compound & space group & method & energy of formation [eV per atom] \\
\hline
In$_{3}$SnBi & P2$_{1}$/m & r2SCAN meta-GGA & 0.1 \\